{"formula": "clean NiAl(110) slab", "case": "surface Al atom (bonded to 6 Ni and 4 Al, and to F of the adsorbate; 0.1 Å above the adsorbate-free surface's top heavy atom; Al-Ni 2.46 to 2.65 Å, Al-Al 2.75 to 2.99 Å, Al-adsorbate F 1.87 Å; one of 2 alike) beside reacted SF6 (split into F3S (on Ni) and 3 × F (on Al)), adsorbed at an areal density of 1.08/nm²", "xc": "r2SCAN ΔSCF on r2SCAN+rVV10 geometries", "remark": "its lab check passed, but had no case like this; its calibration, in a metal, may not carry over; other products may be lower", "Fermi-referenced Al 2p3/2 XPS binding energy calibrated to a single measured peak [eV]": 72.90}
{"formula": "F/a-Al₂O₃ at 7.2 F atoms nm⁻²", "case": "surface Al atom (bonded to F and 4 O, and to S of the adsorbate; 1.8 Å below the adsorbate-free surface's top heavy atom) beside intact adsorbed H2S, adsorbed at an areal density of 0.90/nm²", "xc": "PBEsol ΔSCF on r2SCAN+rVV10 geometries", "remark": "its lab check passed, but had no case like this; one small patch, and a learned potential made the glass; the surface is metastable, as it has a lower form; its calibration, in a metal, may not carry over; a bond of the surface opens", "Al 2p3/2 core ionization energy (relative to the vacuum level of the surface with no adsorbate, calibrated using one experimental peak) [eV]": 81.42}
{"formula": "AlN(0001) surface with three F atoms per four surface Al atoms", "case": "surface Al atom (bonded to 3 N and F; 1.8 Å below the adsorbate-free surface's top heavy atom) beside reacted AlCl3 (split into AlCl2 (on Al and F) and Cl (on Al)), adsorbed at an areal density of 1.00/nm²", "xc": "r2SCAN ΔSCF on r2SCAN+rVV10 geometries", "remark": "its lab check passed, but had no case like this; the slab has an unscreened polarization field; the slab's own field lowers the top's lines by roughly 0.55 eV against the substrate's; its calibration, in a metal, may not carry over; other products may be lower", "Al 2p3/2 core ionization energy (relative to the vacuum level of the surface with no adsorbate, calibrated using one experimental peak) [eV]": 80.95}
{"formula": "Si(100)-2×1 surface saturated with H–Si–Si–OH dimers, all oriented the same way within a row", "case": "Al atom (bonded to 3 C, and to O of the surface) of intact adsorbed AlEt3, adsorbed at an areal density of 0.85/nm²", "xc": "r2SCAN ΔSCF on r2SCAN+rVV10 geometries", "remark": "its lab check passed, but had no case like this; its calibration, in a metal, may not carry over", "Al 2p3/2 core ionization energy (relative to the vacuum level of the surface with no adsorbate, calibrated using one experimental peak) [eV]": 76.51}
{"formula": "bare RuAl(110)", "case": "surface Al atom (bonded to 6 Ru and 2 Al, and to F of the adsorbate; 0.2 Å above the adsorbate-free surface's top heavy atom; one of 2 alike) beside intact adsorbed SiF4, coverage 1.00 per nm²", "xc": "PBEsol ΔSCF on r2SCAN+rVV10 geometries", "remark": "its lab check passed, but had no case like this; partly dissociated, with a bond stretched by over 18%; its calibration, in a metal, may not carry over; at best metastable, as a reacted form is lower", "Fermi-referenced Al 2p3/2 XPS binding energy calibrated to a single measured peak [eV]": 72.40}
{"formula": "dried amorphous SiO₂ surface with strained, exposed Si and a free OH density of 1.4 nm⁻²", "case": "Al atom (in C5H13AlO; bonded to 2 C and O, and to O of the surface) of reacted AlMe2(OiPr) (inserted into a surface Si-O bond), adsorbed at an areal density of 0.69/nm²", "xc": "HSE06 ΔSCF on r2SCAN+rVV10 geometries", "remark": "its lab check passed, but had no case like this; one small patch, and a learned potential made the glass; the surface is metastable, as it has a lower form; its calibration, in a metal, may not carry over; other products may be lower", "Al 2p3/2 core ionization energy (relative to the vacuum level of the surface with no adsorbate, calibrated using one experimental peak) [eV]": 79.02}
{"formula": "pristine Al(111)", "case": "surface Al atom (bonded to 9 Al, and to O of the adsorbate; 0.2 Å above the adsorbate-free surface's top heavy atom) beside intact adsorbed H2O, adsorbed at an areal density of 0.91/nm²", "xc": "PBEsol ΔSCF on r2SCAN+rVV10 geometries", "remark": "its lab check passed, but had no case like this", "Fermi-referenced Al 2p3/2 XPS binding energy calibrated to a single measured peak [eV]": 73.16, "binding energy offset of the aluminum 2p3/2 photoemission peak from the substrate's own peak [eV]": 0.51}